Simulation summary

With harmonic transition-state theory on rev-vdW-DF2, we obtain for the reaction MoOCl4* + Si* → MoOCl3* + SiCl* on Si-terminated tetragonal MoSi2(112) precovered with 16.9 Si per nm² (1.24 nm² cell) (remark: this method missed its lab check on clean surfaces' barriers; the surface itself rearranges; the layer rearranges into a lower form than its reference; the layer has a lower arrangement that the search missed; the barrier may be too high, as the path starts above the reactants' lowest state; the barrier may be too low, as DFT didn't follow the whole path; DFT didn't follow the whole path; may be too fast, as any rise to the separated fragments isn't counted) a 200 °C forward rate constant per site at unit coverages, log10(k/s⁻¹) of -0.3, a 300 °C forward rate constant per site at unit coverages, log10(k/s⁻¹) of 2.2 and a 400 °C forward rate constant per site at unit coverages, log10(k/s⁻¹) of 3.9.